| Compound | Symmetry | Case | Functional | Remark | Result |
|---|---|---|---|---|---|
| beta-zinc pyrovanadate | C2/m, monoclinic | - | GW (G₀W₀@PBE) | - | theoretical minimum vertical band gap 3.889 eV |
| LaGe2NbO6 | Amm2, orthorhombic | - | SevenNet-0+D3(BJ) (machine-learned potential) | - | cell volume per atom 17.1 Å^3/atom |
| Pb2NiSe2Te | P3m1 | - | PBEsol | - | ρ 8.743 g/cm3; average nearest-neighbor distance 2.749 Å; unit cell dimension a 3.831 Å; length of lattice vector c 11.34 Å; average distance from the Ni site to its 6 nearest neighbors 2.538 Å |
| Zr3Si3N8 | P-6 | on the lattice of Ge3Si3N8 | PBE | doubtful | hole effective mass m_h* harmonically averaged over directions 0.715 m0 |